Computed values

aluminium arsenate (P1) / DFT (r2SCAN) / average electron effective mass: 0.66 m_0
In2HfBr2I4 (C2/m), -1.5% biaxial strain in the (100) plane / hybrid DFT (HSE06) (remark: doubtful) / average electron effective mass: 1.02 m_0